DFT results

With r2SCAN+rVV10, we obtain for atomic S adsorbed on Ru(0001), with a quarter layer of O in hcp hollows (2×2) (adsorbate density 0.99 nm^-2) a shortest S(adsorbate)-Ru(surface) bond length of 2.31 Å.